{"formula": "tetragonal Zr2TaRu5Si2", "sg": "P4/mbm", "case": "dilute Ba solute", "xc": "r2SCAN", "remark": "it replaces Zr", "solution energy E_sol at solute saturation [eV]": 2.83, "solute-induced volume change [Å³ per solute atom]": 12.0}
{"formula": "trigonal Rb2TbYO4", "sg": "P-3m1", "case": "H in an interstitial position, in the growth environment that most promotes this defect", "xc": "r2SCAN with HSE06 band edges", "defect formation energy ΔH_D,q (q = +1, E_F = E_V) [eV]": -1.45, "defect formation energy ΔH_D,q (q = -1, E_F = E_V) [eV]": 5.68}
{"formula": "NbCrAlC", "sg": "P63/mmc", "case": "random alloy", "xc": "r2SCAN", "V/N [Å3/atom]": 13}
{"formula": "Ni1.5Co0.5GeO4", "sg": "Fd-3m", "case": "random alloy", "xc": "r2SCAN+U", "enthalpy of mixing [meV/atom]": 1.1, "solid-solution interaction parameter W [eV per shared site]": 0.020, "net magnetic spin moment μ_spin [Bohr magnetons per atom]": 0.00, "crystal density [g/cm3]": 5.98, "excess volume over the linear Vegard interpolation between end members [%]": 0.0}
{"formula": "CuInTeS", "sg": "Cc", "case": "(010) surface, ending in InTe over S", "xc": "r2SCAN+rVV10", "tensile surface stress τ averaged over in-plane directions [N/m]": 0.3}
{"formula": "tetragonal BiAl2S4", "sg": "P4/nnc", "case": "Br dopant on a S site", "xc": "DD-RSH-CAM", "remark": "further charges may be stable", "trap level E_t − E_v (+/-) [eV]": 2.81, "trap depth E_c − E_t (+/-) [eV]": 1.02}
{"formula": "monoclinic Y4Al2O9", "sg": "P21/c", "case": "Cl dopant on an O site, Wyck. 4e, frac. coords 0.19 0.0 0.61, defect's lowest-energy growth limit", "xc": "r2SCAN with HSE06 band edges", "defect formation energy ΔH_D,q (q = +1, E_F = E_V) [eV]": -3.67, "defect formation energy ΔH_D,q (q = -1, E_F = E_V) [eV]": 7.24}
{"formula": "tetragonal ordered BeTe0.75Se0.25", "sg": "P-4m2", "case": "vanadium dopant on a Be site, on the 2g position, fractional coordinates 0, 0.5, 0.61", "xc": "r2SCAN with HSE06 band edges", "zero-phonon line (ZPL) for electron capture at q = +1 [eV]": 1.96, "reorganization energy for electron capture by the q = +1 defect [eV]": 0.26, "average phonon energy ⟨ħω⟩ for electron trapping at a defect of charge +1 [meV]": 37, "lower limit of the Huang-Rhys parameter for electron capture at q = +1": 7.2, "classical barrier for nonradiative electron capture in the +1 charge state [eV]": 2.72, "vertical emission energy for radiative electron capture by the +1 state [eV]": 1.70}
{"formula": "antiferrodistortive SrTiO3", "case": "Ce dopant on a Sr site", "xc": "r2SCAN with HSE06 band edges", "remark": "further charges may be stable; By its imaginary polar vibration the perfect crystal would distort at 0 K, and these numbers are for the undistorted form", "trap level E_t − E_v (2+/+) [eV]": 1.98, "trap depth E_c − E_t (2+/+) [eV]": 1.41}
{"formula": "(001)-oriented theta-Al2O3 surface", "sg": "C2/m", "case": "outermost layer O, subsurface Al", "experimental value": "Al2O3 (phase not stated): mean surface energy = 0.905 J/m² (face)", "xc": "r2SCAN", "specific surface energy [J m⁻²]": 1.7}
{"formula": "ferroelectric orthorhombic HfO2", "case": "Ce dopant on a Hf site", "xc": "HSE06", "spectral width of the emission at T = 300 K (h⁺ capture, initial q = -1) [eV]": 0.68}
{"formula": "triclinic Ba(AsF6)2", "sg": "P1", "case": "self-trapped electron", "xc": "r2SCAN+rVV10", "energy gain of the trapped state over the delocalized state [eV]": 2.01, "E_c − E_t [eV]": 4.59, "energy cost of the lattice distortion [eV]": 2.58, "migration barrier [eV]": 1.01}